## anatase hafnium dioxide, -1% biaxial strain in the (001) plane
r2SCAN meta-GGA results
strain energy: 2.866 meV per atom
average in-plane normal stress (+ tensile, − compressive): -3.154 GPa

## γ-TiCu, -1% biaxial strain in the (100) plane
PET-OMat-S (machine-learned potential) results
strain energy: 1.102 meV per atom
average in-plane normal stress (+ tensile, − compressive): -1.308 GPa

## hexagonal lanthanum(III) oxide [P-3m1], +1% uniaxial strain along [1-100]
PET-MAD-S 1.6 (machine-learned potential) results
strain energy: 0.254 meV per atom
stress along the uniaxial loading direction (positive for tension): 0.523 GPa

## trigonal MgZnTe2 [P3m1], +2.4% biaxial strain in the (0001) plane
CHGNet 0.3.0 (machine-learned potential) results
strain energy: 5.702 meV per atom
average in-plane normal stress (+ tensile, − compressive): 1.167 GPa

## monoclinic GaAl3AsSb3 [Cm], +2% biaxial strain in the (100) plane, other dimensions held
DFT (PBEsol) results
strain energy: 8.937 meV per atom
average in-plane normal stress (+ tensile, − compressive): 2.530 GPa

## 10H-silicon carbide [P3m1], +1.2% biaxial strain in the (0001) plane
DFT (PBEsol) results
strain energy: 5.393 meV per atom
average in-plane normal stress (+ tensile, − compressive): 6.811 GPa

## LaFe2P2 [I4/mmm], +1.6% biaxial strain in the (001) plane, other dimensions held
MACE-MPA-0 (machine-learned potential) results
strain energy: 9.453 meV per atom
average in-plane normal stress (+ tensile, − compressive): 5.853 GPa

## trigonal SiGe [P3m1], +1.5% biaxial strain in the (0001) plane, other dimensions held
GFN1-xTB (tight binding) results
strain energy: 5.576 meV per atom
average in-plane normal stress (+ tensile, − compressive): 2.474 GPa

## CuAu-ordered InGaP2, +1.5% uniaxial strain along [110], other dimensions held
PET-OMat-S (machine-learned potential) results
strain energy: 1.654 meV per atom
stress along the uniaxial loading direction (positive for tension): 1.477 GPa

## WAsBr, sheet, +0.5% biaxial strain in its plane
r2SCAN meta-GGA results
strain energy: 0.520 meV per atom
average in-plane stress (tensile positive): 0.617 N/m

## SnSSe, sheet, +3% biaxial strain in its plane
PET-OMAD-S (machine-learned potential) results
strain energy: 17.04 meV per atom
average in-plane stress (tensile positive): 2.122 N/m

## rhombohedral H3Cu2O3Cl [R-3m], +2.4% biaxial strain in the (10-10) plane
MACE-MPA-0 (machine-learned potential) results
strain energy: 2.489 meV per atom
average in-plane normal stress (+ tensile, − compressive): 1.658 GPa